optB86b-vdW run on Mo3Ta [P4/mmm] finished: calculated band gap = 0.00 eV
DFT (PBEsol) run on Be8CoIrAl2 [P-4m2], 2 + 2 superlattice finished: calculated band gap = 0.43 eV
HSE06 hybrid DFT run on SnPtSrSiGe [P4mm], (1,1) superlattice finished: calculated band gap = 0.00 eV
DFT (PBEsol) run on Yb2NaKSe4 [P-6m2], (1,1) superlattice (remark: doubtful: two programs disagree under PBEsol; 4f levels left out) finished: calculated band gap = 1.79 eV
HSE06 hybrid DFT run on AlSnGaNi2 [P2/m], (1,1) superlattice finished: calculated band gap = 0.00 eV
r2SCAN+SOC run on AgRuMg2 [P4/mmm] finished: calculated band gap = 0.00 eV
BEEF-vdW run on 1T-ZrTe2 finished: calculated band gap = 0.00 eV
HSE06 hybrid DFT run on SbRh3 [Pm-3m] finished: calculated band gap = 0.00 eV
r2SCAN meta-GGA run on PtGaTa6 [Pm-3] finished: calculated band gap = 0.00 eV
r2SCAN50 run on BiSr2Br [R-3m] finished: calculated band gap = 3.05 eV
DD-PBE0 run on TiMgO3 [Cmcm] finished: calculated band gap = 3.62 eV [experiment: TiMgO3 (geikielite, R-3): band gap = 3.7 eV]
r2SCAN+D3(BJ) run on PNBrCl [Cm], (2,2) superlattice finished: calculated band gap = 3.91 eV
GW (G0W0@r2SCAN) run on MgZnSn2Sb4 [P2221], 2 + 2 superlattice finished: calculated band gap = 0.71 eV
HSE12s run on AlPdNi [P4/nbm], (2,2) superlattice finished: calculated band gap = 0.00 eV
PBE0@PBE run on La2C2N4BrCl [Pm], (1,1) superlattice finished: calculated band gap = 6.08 eV
r2SCAN meta-GGA run on SnS2 [I-42d] finished: calculated band gap = 2.37 eV [experiment: SnS2 (CdI2 type, P-3m1): band gap = 2.22 eV (single crystal, 300 K, indirect, allowed transitions, optical absorption)]
HSE06 hybrid DFT run on GaAlN2 [P3m1], (3,3) superlattice finished: calculated band gap = 4.00 eV
DFT (PBEsol) run on InPt5 [Cmmm] finished: calculated band gap = 0.00 eV
optB88-vdW run on ZnY3N [Pm-3m] finished: calculated band gap = 0.00 eV
DFT-LDA run on Ir2SiGeP2 [Pm], (1,1) superlattice finished: calculated band gap = 0.00 eV
DSH run on GdInO3 [P3m1], 1 + 1 superlattice finished: calculated band gap = 3.95 eV
HSE06 hybrid DFT run on orthorhombic TaLaO4 finished: calculated band gap = 4.98 eV
HSE06 hybrid DFT run on NbTaBi2O8 [P-1], (2,2) superlattice finished: calculated band gap = 3.51 eV
HSE06 hybrid DFT run on Zr2Hf2C2SeS [P-6m2], (1,1) superlattice finished: calculated band gap = 0.00 eV
HSE06 hybrid DFT run on Cd2C3 [C2/m] finished: calculated band gap = 1.02 eV
r2SCAN+D3(BJ) run on chalcopyrite GaCuSe2 [I-42d] finished: calculated band gap = 0.63 eV [experiment: band gap = 1.68 eV (chalcopyrite)]
AM05 run on Nb5Ta [P-3m1] finished: calculated band gap = 0.00 eV
MS-B86bl run on AlCdZnRh4Ti [P4/mmm], (1,1) superlattice finished: calculated band gap = 0.00 eV
TM run on MgAlGaSe4 [P2], 2 + 2 superlattice finished: calculated band gap = 1.87 eV
BEEF-vdW run on Al3Hf2 [Fdd2] finished: calculated band gap = 0.00 eV
r2SCAN meta-GGA run on GaAuCuLaGe [P-4m2], (2,2) superlattice finished: calculated band gap = 0.00 eV
HSE06 hybrid DFT run on Pt3Cu2 [R-3m] finished: calculated band gap = 0.00 eV